DFT results

Compound; Space group; experiment; Method; Calculated band gap Eg [eV]
rhombohedral indium monosulfide; R3̄m; InS (β, orthorhombic, Pnnm): band gap = 2.07 eV (indirect); HSE06+D3(BJ); 1.65